Computed values

According to PET-OMat-S (machine-learned potential), hcp Cu in P63/mmc has a B0 of 143 GPa. Experiment gives Cu (Fm-3m) a bulk modulus of 137 GPa (300 K).
At the DFT-PBEsol level, Co3MgO4 in Amm2 (remark: not the ground state) shows a volumetric mass density of 4.652 g cm⁻³, a mean nearest-neighbor separation of 1.913 Å, a unit-cell edge length a of 3.188 Å, a b-axis length of 7.702 Å, a c-axis length of 7.707 Å and a ⟨dNN⟩ (Co site, 4-fold coordination) of 1.943 Å.
According to DFT-PBE, Al2BiLa3O9 in P4/mmm (remark: doubtful) has an electronic density of states near the Fermi level (within about 0.4 eV) of 0.116 states/eV per atom.
At the GW (G₀W₀@PBE) level, GaIn2P3 in P3m1 (biaxially strained by +2% in the (0001) plane) (remark: doubtful: a single step from semilocal orbitals may not be sound here) shows a calculated E_gap of 0.69 eV.
At the DFT-PBE level, GeS4Si in I-4 (+1.5% uniaxial strain parallel to [001]) shows a calculated minimum direct energy gap of 2.475 eV.
At the DFT-r2SCAN level, Co2MoP4V in P-6m2 shows an electronic density of states near the Fermi level (within about 0.2 eV) of 0.406 states/eV per atom.
According to GW (G₀W₀@PBE), O8SiSn3 in P2/m has a calculated minimum direct energy gap of 3.173 eV.
According to PET-OMAD-S (machine-learned potential), TaTi3Si2Ge2 in Pmmm has a V/N of 15.2 Å³/atom.
At the DFT-r2SCAN level, Cr2Tl in I4/mmm shows an electronic density of states near the Fermi level (within about 0.2 eV) of 0.786 states/eV per atom and a mean Fermi velocity ⟨vF⟩ of 3.503 10⁵ m/s.
At the PET-OMat-S (machine-learned potential) level, Nb2CIn MAX phase in P63/mmc (remark: without LO-TO splitting) shows a highest-frequency Γ mode without LO–TO splitting of 623 cm-1.
According to DFT (LDA), CdPbSSe in P3m1 has a calculated E_gap of 0.85 eV.
At the DFT-PBEsol level, O4TiZr in C2/m shows a lowest Γ-point phonon frequency excluding acoustic modes (imaginary reported as negative) of 31.88 cm-1.
According to r2SCAN+rVV10, TiPtSi2 in Pmma (remark: doubtful: it includes the strain energy of another functional's geometry) has an enthalpy of formation of -0.56 eV atom⁻¹.
According to DFT-PBEsol, Mg3S2Se in I-4m2 has an elastic tensor component C33 of 65.09 GPa, an elastic tensor component C44 of 25.31 GPa, a Poisson's ratio (Voigt–Reuss–Hill average) of 0.358, a longitudinal sound speed in the polycrystalline material of 5.517 km/s, a transverse elastic wave velocity in the polycrystal of 2.591 km/s and a Debye temperature from elastic wave velocities of 302.3 K.
At the DFT-PBEsol level, Co3Ge2Nb3Si in P-62m shows an electronic density of states near the Fermi level (within about 0.2 eV) of 0.771 states/eV per atom, a spin polarization near EF of 0.29 % and a largest local magnetic moment (spin contribution) of 0.413 μB.
According to vdW-DF-cx, PtSi in Pmmn (P = 8 GPa) has an electronic density of states near the Fermi level (within about 0.2 eV) of 0.124 states/eV per atom.
According to EAM (force field), Co2Ni4Pd in R-3m (under biaxial strain of +2.4% in the (0001) plane, other dimensions fixed) has an E_strained − E_unstrained of 15.23 meV/atom and a mean biaxial stress (tension positive) of 7.973 GPa.
According to RPBE, O2Sn in P42/nmc (remark: without LO-TO splitting) has a highest-frequency Γ mode without LO–TO splitting of 657 cm-1. As measured, O2Sn (rutile, P42/mnm) has a highest zone-centre phonon of 782 cm⁻¹ (single crystal, B2g, Raman active).
According to DFT-PBE, CaZn2P2 in P-3m1 has an enthalpy of formation of -0.76 eV atom⁻¹.
According to rev-vdW-DF2, Ge4PbSi4Sn3 in Cm (+0.5% uniaxial strain parallel to [010]) has an electronic density of states near the Fermi level (within about 0.4 eV) of 0.065 states/eV per atom.
At the DFT-PBEsol level, wurtzite CSi (-1.5% uniaxial strain parallel to [11-20]) shows a static dielectric constant of 10.6. Experiment gives unstrained CSi (α, P63mc) a static permittivity of 9.7 (298 K).
According to WC, InP has an electron band mass of 0.04 m₀. When InP (F-43m) is measured, the electron mass is 0.08 m_e (zincblende, 298 K).
At the DFT-PBEsol level, AsBrCu2 in P3m1 (-3% uniaxial strain parallel to [11-20]) shows an electronic density of states near the Fermi level (within about 0.2 eV) of 0.325 states/eV per atom, a mean Fermi velocity ⟨vF⟩ of 5.382 10⁵ m/s, an E_strained − E_unstrained of 1.121 meV/atom and a σ (uniaxial, tension positive) of -0.628 GPa.
According to HSEsol, Ga3PAs2 in Imm2 has a calculated minimum direct energy gap of 1.716 eV.
At the DFT-PBEsol level, L11 CuNi (biaxially strained by -3.6% in the (0001) plane) shows a unit-cell edge length a of 2.388 Å, a c-axis length of 12.52 Å, a volumetric mass density of 9.844 g cm⁻³, a mean nearest-neighbor separation of 2.388 Å, a shortest Ni–X distance (X in the first shell) of 2.388 Å and a first-shell Ni bond distance (max.) of 2.502 Å.
At the PBE+D3(BJ) level, Ga2STe in P-6m2 (biaxially strained by -0.75% in the (0001) plane) shows a unit-cell edge length a of 3.820 Å, a c-axis length of 16.08 Å, a volumetric mass density of 4.888 g cm⁻³, a mean nearest-neighbor separation of 2.465 Å, a shortest S–X distance (X in the first shell) of 2.412 Å and a first-shell S bond distance (max.) of 2.412 Å.
At the HSE06@PBE level, LiNaS2 in P63/mmc (biaxially strained by +3% in the (0001) plane) shows a calculated minimum direct energy gap of 2.188 eV.
According to MS2, FeLa4Mn3Si4 in I-42m (remark: doubtful) has an electronic density of states near the Fermi level (within about 0.4 eV) of 0.688 states/eV per atom, a spin polarization near EF of -44.60 % and a largest local magnetic moment (spin contribution) of 2.691 μB.
At the PBEsol+D3(BJ) level, wurtzite InAs in P63mc shows a lowest Γ-point phonon frequency excluding acoustic modes (imaginary reported as negative) of 35.01 cm-1.
According to DFT-PBEsol, Al4N5Y in I4/m has an electron band mass of 0.39 m₀.
At the DFT-r2SCAN level, MoN2Ti in P4/mmm (P = 2.5 GPa) shows an electronic density of states near the Fermi level (within about 0.2 eV) of 0.556 states/eV per atom.
According to DFT-PBEsol, AgSbSe2 in R-3m (lattice parameters set to AgAsSe2 values) has an electronic density of states near the Fermi level (within about 0.2 eV) of 0.226 states/eV per atom and a mean Fermi velocity ⟨vF⟩ of 6.157 10⁵ m/s.